{"formula": "COOH(a) → CO2(a) + H(a) step on the C49-TiSi2(021) slab terminated by Si (bulk cell with a < c < b)", "xc": "optB88-vdW//rev-vdW-DF2", "remark": "the same calculation in rev-vdW-DF2 missed its lab check", "activation energy (Ea) relative to the adsorbed reactant state [eV]": 0.75}
{"formula": "first transition state in the aqueous cleavage of the Si-O bond of Si(OH)3-OSn(OH)3 (a cluster model of a silicate of Sn) by H3PO4", "case": "3 further explicit waters, etchant at 1 mol/L, associative path; at this point: Si-O forms", "xc": "ωB97M-V/SMD//B3LYP-D4", "Wiberg bond index (WBI) for the Si-O bond to the departing group": 0.77, "IAO charge on the central Si atom [e]": 1.87, "partial charge on the leaving oxygen from intrinsic atomic orbital analysis [e]": -1.04, "Wiberg bond order of the Si–O bond being formed": 0.24}
{"formula": "Zn and Ti co-doped wurtzite AlN (16.7% and 16.7% of cation sites, respectively)", "case": "(0001) film at -1% biaxial strain, one quasi-random Al32Zn8Ti8N48 cell", "xc": "r2SCAN", "remark": "not checked against measurements", "open-circuit longitudinal sound velocity along the c axis [km s⁻¹]": 9.34}
{"formula": "tin-doped ZrO2 in the polar Pca2_1 phase, Sn on 12.5% of cation sites", "case": "stress-free, one quasi-random Zr28Sn4O64 cell", "xc": "r2SCAN", "remark": "not checked against measurements", "a [angstrom]": 5.318, "cell length b [angstrom]": 5.062, "unit-cell dimension along the c axis [angstrom]": 5.104}
{"formula": "bare (10-10) surface of AlN", "case": "etch step CH3Cl(g) → CH3 (on 1 Al and 1 N) + Cl (on 1 Al) (CH3Cl breaking its C-Cl bond), 0.93 nm² cell", "xc": "r²SCAN+rVV10", "remark": "charges from the smooth valence density", "total Bader charge of the gas-derived atoms at the transition state [e]": -0.26, "sum of the Bader charges of the atoms from the gas phase (products adsorbed) [e]": -0.58}
{"formula": "Ruddlesden-Popper Sr4Zr3O10", "case": "stress-free, space group P21/c, the ideal Ruddlesden-Popper cell's axes a ≤ b", "xc": "PBEsol", "remark": "not checked against measurements; the Ruddlesden-Popper cell can't hold tilts that may lower it", "mean angle subtended at a shared anion by adjacent octahedral cations [degrees]": 156.2, "maximum deviation of the cell angles from 90° [degrees]": 0.3}
{"formula": "W(CO)6 adsorbed on bare Co(0001)", "case": "coverage 1.19 per nm², intact", "xc": "r²SCAN+rVV10", "remark": "at best metastable, as a reacted form is lower in r2SCAN+rVV10", "energy cost of deforming the surface to its adsorbed geometry [eV]": 0.22, "energy cost of distorting the adsorbate from its free geometry to its adsorbed geometry [eV]": 2.87, "E_int between the deformed adsorbate and surface [eV]": -5.71, "E_ads,nl (nonlocal dispersion part of the adsorption energy) [eV]": -0.98}
{"formula": "Si–O bond cleavage by aqueous H2PO4⁻ in the low-k organosilicate cluster model Si(OSiH3)2(CH3)-OSiH3", "case": "3 further explicit waters, etchant at 1 mol/L, associative path", "xc": "LC-ωPBE-D3(BJ)/SMD//B3LYP-D4", "remark": "this method missed its lab check; the change with temperature is unreliable", "log10 k (Eyring, per bond, k in s⁻¹, 80 °C, 1 M etchant)": 0.1, "log10 k (Eyring, per bond, k in s⁻¹, 160 °C, 1 M etchant)": 0.5}
{"formula": "Pd_4 adsorbed on a 2D h-BN monolayer", "case": "lowest form found, unreacted with the surface", "xc": "r²SCAN+rVV10", "remark": "this method missed its lab check", "Eb/n relative to isolated adatoms (positive = attractive) [eV]": 1.05, "E_(N−1) + E1 − EN (adsorbed clusters and isolated adatom) [eV]": 2.35, "E_bind per atom, free-atom reference (positive = stable) [eV]": 2.34, "dissociation energy into adsorbed 2-atom and 2-atom clusters [eV]": 3.11}
{"formula": "monoclinic (P21/c) Hf0.5Zr0.5O2 with Ta on 3.12% of the cation sites and N on 1.56% of the anion sites", "case": "stress-free, one quasi-random Zr16Hf15TaO63N cell", "xc": "HSE06", "average clamped static dielectric constant": 18.3, "smallest principal static relative permittivity, strain-clamped": 15.5, "intermediate principal static dielectric constant at constant strain": 18.8, "largest principal static dielectric constant at fixed strain": 20.5}
{"formula": "the aqueous cleavage of the Si-H bond of Si(SiH3)(PH2)(OH)-H (a cluster model of silicon with phosphorus) by water", "case": "3 further explicit waters, in pure water, associative path", "xc": "DLPNO-CCSD(T)/CBS//B3LYP-D4 plus ωB97M-V/SMD solvation", "remark": "this method missed its lab check; the change with temperature is unreliable", "base-10 logarithm of the per-bond Eyring rate (s⁻¹) in neat water at 80 °C": -4.9, "base-10 logarithm of the per-bond Eyring rate (s⁻¹) in neat water at 160 °C": -3.2}
{"formula": "melt-quenched amorphous InGaZnO4 (quench rate 270 K/ps)", "case": "O atom (bonded to 2 In, 1 Ga and 1 Zn at 1.85 to 2.57 Å), defect-free, quenched sample 6", "xc": "r2SCAN", "remark": "such values missed their lab check; a learned potential made the glass", "electric quadrupole coupling constant C_Q of the O-17 nucleus [MHz]": 2.10, "asymmetry ηQ of the quadrupole coupling tensor": 0.83}
{"formula": "wurtzite-type Ga0.75Sc0.25N with lutetium substituted on 16.7% of the cation sites", "case": "stress-free, one quasi-random Ga28Sc12Lu8N48 cell, single domain", "xc": "r²SCAN+rVV10", "clamped-ion term e33^(0) [C/m2]": -0.79, "e33^int [C/m2]": 3.09, "clamped-ion C33 [GPa]": 333}
{"formula": "dehydrated a-SiO2 with 1.4 free OH groups per nm² and strained, exposed Si atoms", "case": "band of the symmetric Hf-Cl stretch of Cl bonded to Hf (one mode per cell) at the reacting site after the step O-H* + HfCl4 → O-HfCl3* + HCl, 1.5 nm² cell", "xc": "rev-vdW-DF2", "remark": "such values missed their lab check in r2SCAN+rVV10; one small patch, and a learned potential made the glass; the product may have lower forms", "harm. freq. [cm⁻¹]": 369}
{"formula": "adsorbed H2S on fluorinated monoclinic-phase HfO2(001) with a bridging F density of 7.6 nm⁻²", "case": "coverage 0.95 per nm², intact", "xc": "HSE06-D3//r²SCAN+rVV10", "remark": "not checked against measurements; one of several forms of this termination; the surface is metastable, as it has a lower form", "electronic adsorption energy ΔE_ads, exothermic negative [eV]": -0.95}
{"formula": "an isolated pair of neutral Nb and Ru atoms", "case": "lowest electronic state found, head-on collision, by centre-of-mass energy", "xc": "scalar-relativistic MP2", "remark": "not checked against measurements", "r_min(E = 30 eV) [angstrom]": 1.300, "r_min(E = 100 eV) [angstrom]": 1.103, "r_min(E = 300 eV) [angstrom]": 0.901, "r_min(E = 1000 eV) [angstrom]": 0.675, "r_min(E = 3000 eV) [angstrom]": 0.4782}
{"formula": "uptake of one C4H6O6 molecule by [NbO(OH)3(H2O)2](aq) to produce [Nb(C4H4O6)(OH)3(H2O)](aq) with loss of 2 H2O", "case": "ligand, in any protonation state: L-tartrate", "xc": "ωB97M-V/C-PCM//B3LYP-D4 with no outer waters", "remark": "not checked against measurements, and ωB97M-V/SMD's mean absolute error on binding constants is 8.1 log units", "log10 equilibrium constant (25 °C)": 6.6}
{"formula": "breakdown of COH already adsorbed on Al-terminated Al3Ta(110) into OH* and adsorbed C", "xc": "harmonic transition-state theory on r²SCAN+rVV10//rev-vdW-DF2", "remark": "the same calculation in rev-vdW-DF2 missed its lab check on barriers", "log10 of the forward rate constant in s⁻¹ at 200 °C": 8.5, "log10 of the forward rate constant in s⁻¹ at 300 °C": 9.2, "log10 of the forward rate constant in s⁻¹ at 400 °C": 9.7}
{"formula": "the aqueous reaction H3PO4 + Sc(OH)2(NHSc(OH)2(H2O))(H2O) → Sc(OH)2(OP(O)(OH)2)(H2O) + Sc(OH)2(NH2)(H2O)", "case": "undissociated molecules at 1 mol/L in pure water, no explicit solvent", "xc": "LC-ωPBE-D3(BJ)/SMD//B3LYP-D4", "remark": "checked against only a few measurements", "ΔrG(25 °C) [kJ mol⁻¹]": -108.5}
{"formula": "Si(nPr)(OMe)3 adsorbed on Si0.5Ge0.5(100)-(2×1), with one H on each dimer atom", "case": "coverage 0.41 per nm², intact", "xc": "RPBE-D3//r²SCAN+rVV10", "remark": "not checked against measurements; one random arrangement of the alloy", "electronic adsorption energy ΔE_ads, exothermic negative [eV]": -0.48}
{"formula": "bare Mo(110)", "case": "reaction HfCl4 → HfCl3* + Cl* at a full inhibitor layer of bis(dimethylamino)dimethylsilane (bound by SiMe2(NMe2)2 → SiC6H17N2* + ½ H2; 2.0 per nm²), 1.54 nm² cell", "xc": "optB88-vdW//r²SCAN+rVV10", "remark": "not checked against measurements; the inhibitors move aside, over an unknown barrier; the top may be a constrained point on the way into the layer", "energy of the transition state with respect to the separated reactants [eV]": -0.01, "transition-state energy difference between the inhibited and uninhibited surfaces (inhibited − uninhibited, each at its best site) [eV]": 2.75}
{"formula": "isolated system of one neutral rubidium atom and one neutral silver atom", "case": "lowest electronic state found, head-on collision, by centre-of-mass energy", "xc": "scalar-relativistic CCSD(T)", "remark": "not checked against measurements", "r_min(E = 1000 eV) [angstrom]": 0.672, "r_min(E = 3000 eV) [angstrom]": 0.4743}
{"formula": "β-Si3N4(0001) with 6.0 OH and 6.0 NH per nm²", "case": "reaction N-H* + HfI4 → N-HfI3* + HI, 1.50 nm² cell", "xc": "r²SCAN+rVV10", "remark": "this method missed its lab check on barriers; other bonds change too; the saddle may be that of another motion; the slab has a lower form", "energy of the transition state with respect to the separated reactants [eV]": 0.92}
{"formula": "elementary step CH3CCHCCH3* → CH3CCHCCH2* + H* at the Co/Si-terminated (100) surface of CoSi", "xc": "RPBE//rev-vdW-DF2", "activation energy (Ea) relative to the adsorbed reactant state [eV]": 0.30}
{"formula": "H3PO4-promoted aqueous-phase hydrolysis of the Si-O linkage in the Si(OSiH3)3-OSiH3 cluster representing SiO2", "case": "3 further explicit waters, etchant at 1 mol/L, direct path with no adduct", "xc": "PBE0-D3(BJ)/SMD//B3LYP-D4", "remark": "this method missed its lab check", "Gibbs free energy barrier at 25 °C (largest rise from the reactants or any preceding minimum) [kJ mol⁻¹]": 90.5, "log10 k (Eyring, per bond, k in s⁻¹, 25 °C, 1 M etchant)": -3.1}
{"formula": "amorphous MoO3 with 4.1 OH per nm² (a model of molybdenum's native oxide)", "case": "reaction O-H* + Ru(chd)(CO)3 → O-Ru(CO)3(chd·H)* (Ru(chd)(CO)3 = tricarbonyl(1,3-cyclohexadiene)ruthenium), 1.46 nm² cell, gas at 10 Pa", "xc": "transition-state theory on HSE06-D3(BJ)//r²SCAN+rVV10", "remark": "r2SCAN+rVV10 missed its lab check on sticking probabilities; an electron probably moves on adsorption; one patch of a glass that a learned potential made; the product can fall back, so it assumes a further step that takes 1 s; with estimated vibrations", "base-10 logarithm of the per-site net rate in s⁻¹ at 150 °C, assuming no competing reactions": -1.2, "base-10 logarithm of the per-site net rate in s⁻¹ at 250 °C, assuming no competing reactions": -3.8, "base-10 logarithm of the per-site net rate in s⁻¹ at 350 °C, assuming no competing reactions": -5.5, "base-10 logarithm of the per-site net rate in s⁻¹ at 450 °C, assuming no competing reactions": -6.8}
{"formula": "gas-phase reaction Al(CH3CH(CH3)O)Cl2 → AlHCl2 + CH3C(CH3)O", "xc": "optB88-vdW//PBE0-D3(BJ)", "remark": "not checked against measurements", "reaction enthalpy ΔrH at T = 298 K [kJ mol⁻¹]": 164.0}
{"formula": "Al-doped zinc-blende Ga0.75Sc0.25N (25% of cations replaced)", "case": "stress-free, one quasi-random Ga24Sc12Al12N48 cell", "xc": "r²SCAN+rVV10", "effective coordination number of gallium": 4.0, "mean bond distance of Ga to its bonded neighbours [angstrom]": 1.959, "effective coordination number of scandium": 4.0, "mean bond distance of Sc to its bonded neighbours [angstrom]": 2.069, "effective coordination number of aluminum": 4.0, "mean bond distance of Al to its bonded neighbours [angstrom]": 1.903}
{"formula": "the aqueous cleavage of the Si-N bond of Si(OH)3-NH2 (a cluster model of silicon nitride) by H3PO4", "case": "3 further explicit waters, etchant at 1 mol/L, associative path", "xc": "ωB97M-V/SMD//B3LYP-D4", "remark": "this method missed its lab check; ωB97M-V's Si-N barriers are far below those from measured etch rates", "Gibbs free energy barrier at 25 °C (largest rise from the reactants or any preceding minimum) [kJ mol⁻¹]": 26.3, "log10 k (Eyring, per bond, k in s⁻¹, 25 °C, 1 M etchant)": 8.2}
{"formula": "excess Cu atom in non-crystalline Al3O3N", "case": "charge -1, Fermi level at mid-gap, mean over cells' lowest sites", "xc": "r²SCAN+rVV10 on r²SCAN geometries", "remark": "not checked against measurements; a learned potential made the glass", "solution energy with respect to elemental bulk Cu [eV]": 3.47, "solution energy relative to an isolated Cu atom [eV]": -0.67}
{"formula": "a 6-atom Al cluster on Ag(111)", "case": "lowest form found, unreacted with the surface", "xc": "r²SCAN+rVV10", "remark": "this method missed its lab check", "Eb/n relative to isolated adatoms (positive = attractive) [eV]": 0.80, "E_(N−1) + E1 − EN (adsorbed clusters and isolated adatom) [eV]": 1.17, "E/atom above the bulk metal [eV]": 0.29, "E_bind per atom, free-atom reference (positive = stable) [eV]": 3.44, "dissociation energy into adsorbed 4-atom and 2-atom clusters [eV]": 1.66, "dissociation energy into adsorbed 3-atom and 3-atom clusters [eV]": 1.80}
{"formula": "RuO4 on bare C-type (bixbyite) In2O3(111)", "case": "coverage 0.56 per nm², intact", "xc": "r²SCAN+rVV10", "remark": "the gap nearly closes, so it's sensitive to the cell and method", "net Bader charge of the adsorbate [e]": -0.19, "VL shift upon adsorption [eV]": 0.07}